First-principles data

With r²SCAN, we obtain for HoIrSi (space group Pnma) an interband ε2 (3 eV) of 12 and an interband ε2 (5 eV) of 9.1. With r²SCAN, we obtain for InGa5Al (space group P4/mmm) an interband ε2 (0.5 eV) of 102, an interband ε2 (0.75 eV) of 129, an interband ε2 (1 eV) of 116, an interband ε2 (1.25 eV) of 84, an interband ε2 (1.5 eV) of 52 and an interband ε2 (2 eV) of 24. With r2SCAN+rVV10, we obtain for Se5 Sn5 Te1 (space group C2/m) an interband ε2 (3 eV) of 19 and an interband ε2 (5 eV) of 5.3. Calculations on Ga1 Pt1 Ta1 (space group P6$_3$/mmc) with r²SCAN yield an interband ε2 (3 eV) of 17 and an interband ε2 (5 eV) of 9.9. Calculations on Ir1 Pd3 Pt4 (space group I4/mmm) with r²SCAN yield an interband ε2 (3 eV) of 11 and an interband ε2 (5 eV) of 4.4. Calculations on C3 Hf2 Ti2 (space group C2/m) with r²SCAN yield an interband ε2 (0.5 eV) of 23, an interband ε2 (0.75 eV) of 16, an interband ε2 (1 eV) of 17, an interband ε2 (1.25 eV) of 21, an interband ε2 (1.5 eV) of 17 and an interband ε2 (2 eV) of 13. Calculations on Cu4 Si1 Zn5 (space group C2/m) with r²SCAN yield an interband ε2 (3 eV) of 12 and an interband ε2 (5 eV) of 5.7. Calculations on Ag2 Ba1 Mg3 (space group P6/mmm) with r²SCAN yield an interband ε2 (0.5 eV) of 108, an interband ε2 (0.75 eV) of 57, an interband ε2 (1 eV) of 33, an interband ε2 (1.25 eV) of 24, an interband ε2 (1.5 eV) of 22 and an interband ε2 (2 eV) of 11. Calculations on Ge3 Hf1 Ir4 Y2 (space group P-4m2) with r²SCAN yield an interband ε2 (3 eV) of 15 and an interband ε2 (5 eV) of 11. Calculations on Sc3 Zr1 (space group P6$_3$/mmc) with r²SCAN yield an interband ε2 (3 eV) of 12 and an interband ε2 (5 eV) of 4.7. Calculations on Hf4N3 (space group I4/mmm) with r²SCAN yield an interband ε2 (3 eV) of 14 and an interband ε2 (5 eV) of 4.9. Calculations on La2 Rh1 Se1 (space group R-3m) with r2SCAN+rVV10 yield an interband ε2 (3 eV) of 13 and an interband ε2 (5 eV) of 10.